crystal	case	functional	remark	effective activation Gibbs energy at 80 °C (maximum rise above the lowest preceding minimum, reactants included) [kJ mol⁻¹]	log10 of the pseudo-first-order Eyring rate constant per bond in s⁻¹ at 80 °C and 1 mol/L etchant	effective activation Gibbs energy at 160 °C (maximum rise above the lowest preceding minimum, reactants included) [kJ mol⁻¹]	log10 of the pseudo-first-order Eyring rate constant per bond in s⁻¹ at 160 °C and 1 mol/L etchant
acid hydrolysis of the Hf–O bond in the HfO2 cluster model Hf(OH)3-OHf(OH)3 by aqueous H3O⁺	hydrolysis reaction, 2 additional explicit waters, etchant concentration 1 mol/L	ωB97M-V/SMD//B3LYP-D4	this method missed its lab check; the change with temperature is unreliable; the metal has fewer neighbors than in many solids, so may react far more easily than its film; the metal may hold too few waters; ωB97M-V's barriers on metals are below measured ones; forms with a further bridge, which can be much lower, were left out	54.9	4.8	55.1	6.3